1. PdPtGeSi (Pmc2<sub>1</sub>, no. 26), +1.6% [001] uniaxial strain: revPBE theoretical band gap 0.0 eV
2. ordered Sc<sub>0.375</sub>In<sub>0.25</sub>Al<sub>0.375</sub>N (C2/m, no. 12), C2/m configuration, 33% heteroatomic pairs: DFT (PBEsol) V/N 11 Å³ per atom
3. InAl<sub>5</sub>N<sub>6</sub> (P31m, no. 157), -3% biaxial strain parallel to (0001): DFT (PBE) cell parameter a 5.375 Å, c-axis length 5.230 Å, ρ 4.235 g/cm^3, mean distance to the closest neighbouring atom 1.894 Å, minimum first-shell distance around Al 1.848 Å, longest center-to-vertex distance in the Al coordination polyhedron 1.919 Å
4. ZrSc<sub>2</sub>As<sub>2</sub>S<sub>2</sub> (Pmmm, no. 47), +1.5% biaxial strain parallel to (010): rSCAN DOS near E<sub>F</sub> (about ±0.2 eV) 0.375 states/eV per atom
5. ordered LaGa<sub>0.5</sub>Al<sub>0.5</sub>O<sub>3</sub> (R-3, no. 148): SevenNet-0+D3(BJ) (machine-learned potential) polycrystalline shear modulus in the Voigt-Reuss-Hill approximation 55.95 GPa, aggregate Young's modulus Y (VRH) 151.4 GPa, VRH Poisson's ratio 0.353, polycrystalline longitudinal sound velocity 5.995 km s⁻¹, v<sub>t</sub> (polycrystal) 2.858 km s⁻¹, elastic Debye temperature θ<sub>D</sub> 425.1 K
6. Zn<sub>5</sub>MgO<sub>6</sub> (R3, no. 146), +1% biaxial strain parallel to (0001): rigid-ion Morse (force field) E(ε) − E(0) 1.189 meV per atom, direction-averaged in-plane stress σ<sub>ip</sub> (positive for tension) 1.601 GPa
7. VO2 (I4/mmm): DFT (PBE) formation energy -2.4 eV/atom [experimental value: V2O4 (P21/c): formation enthalpy = -342 kcal/mol, or -2.47 eV/atom (298 K)]
8. Hg2SO4 (P2/c), -1% biaxial strain in the (001) plane: r²SCAN+D3(BJ) conduction-band effective mass 0.39 m₀